Computed values

## K3AlP2 (potassium aluminum phosphide) in C2/c, #15
GGA-PBEsol results
bulk modulus: 15 GPa

## NaYIn2Cl6 (sodium yttrium indium chloride) in R3, #146
GGA-PBEsol results
bulk modulus: 18 GPa

## Rb3OsO4 (rubidium osmium oxide) in I4/mmm, #139
MACE-MPA-0 (machine-learned potential) results
bulk modulus: 34 GPa

## MnSnCl6 (manganese tin chloride) in P312, #149
GGA-PBEsol results
remark: not the ground state
bulk modulus: 37 GPa

## Ag2CdSe3SiTe in Cm, #8
MACE-MPA-0 (machine-learned potential) results
bulk modulus: 41 GPa

## Ca2PdAu3Cd2 in P3m1
r²SCAN results
bulk modulus: 76 GPa

## intermetallic MnFe6Al5 in Cmmm, #65
MACE-MPA-0 (machine-learned potential) results
bulk modulus: 136 GPa

## intermetallic Mo4Mn5CrFe2 in C2/m, #12
GGA-PBEsol results
bulk modulus: 305 GPa

## Pt3PbSb2 in Cmcm
MACE-MPA-0 (machine-learned potential) results
bulk modulus: 108 GPa

## Li2MoO4 in Fd-3m
GGA-PBEsol results
bulk modulus: 72 GPa

## Al5PSb4 in I-4, at 3 GPa
r²SCAN results
bulk modulus: 74 GPa

## V3W5 in Im-3m
MACE-MPA-0 (machine-learned potential) results
bulk modulus: 314 GPa

## Al2SSeTe in Cm, #8, in the Ga2SSeTe lattice
SevenNet-l3i5 (machine-learned potential) results
bulk modulus: 23 GPa

## MgSeTeZn in Cc, #9
PET-OMAD-S (machine-learned potential) results
bulk modulus: 46 GPa

## CoPtNi3Al3 in P4mm
HSE results
bulk modulus: 196 GPa

## intermetallic CoAuSn2 in P-3m1, #164
PET-OMat-S (machine-learned potential) results
bulk modulus: 94 GPa